r2SCAN + T-matrix and Boltzmann transport predicts that a lithium dopant on a gallium site (LiGa) in indium gallium zinc oxide in R3m, No. 160 (ordered model, charge -2, no free-carrier scattering, 1e20 defects/cm³) (remark: this method missed its lab check on dopants that give free carriers; the defect's scattering is probably a little low; the real, disordered material conducts heat much less well) has a mean phonon-defect scattering rate from the force-constant change alone (0.5 THz) of 0.043 ns⁻¹, a mean phonon-defect scattering rate from the force-constant change alone (1 THz) of 0.72 ns⁻¹, a mean phonon-defect scattering rate from the force-constant change alone (1.5 THz) of 4.8 ns⁻¹, a mean phonon-defect scattering rate from the force-constant change alone (2 THz) of 62 ns⁻¹, a mean phonon-defect scattering rate from the force-constant change alone (3 THz) of 47 ns⁻¹ and a mean phonon-defect scattering rate from the force-constant change alone (4 THz) of 66 ns⁻¹.